First-principles data

[r2SCAN meta-GGA] Fe7Ru (space group No. 187), Mo_Fe (site 3 of 3), 1 out of 21 (remark: doubtful): density of states within about 0.4 eV of the Fermi level = 1.170 states/eV per atom
[GGA-PBE] Ba2ZrTiO6 (space group No. 225): volume = 14.1 Å³ per atom
[WC] ordered BaSe1.5S0.5 (space group No. 7) (remark: doubtful): hole mass (harmonic mean over directions) = 1.298 m_e
[GGA-PBEsol] CdGa2GeN4 (space group No. 82), In_Cd, +1.5% (001) epitaxial strain, dopant fraction 1/4: calculated widest gap near the Fermi level = 0.712 eV, calculated gap between filled and empty levels = 0.000 eV